Computed values

Compound; Symmetry; Case; Method; Result
LaBa2SbO6; C2/m, monoclinic; at 12 GPa; HSE06@PBE; computed band gap 6.39 eV
TiSi7C8; P3m1, trigonal; -4.5% biaxial strain in the (0001) plane, other dimensions held; LDA; me* 1.73 m₀